First-principles data

crystal & method & maximum local magnetic moment [μ_B] & volume magnetization μ0M [T] & magnitude of the spin polarization at the Fermi level [%] & E(lowest non-FM order) − E(FM) [meV per magnetic atom] \\
\hline
ι-Ce7O12 & DFT (r2SCAN) & 0.58 & 0.16 & 100 & 7 \\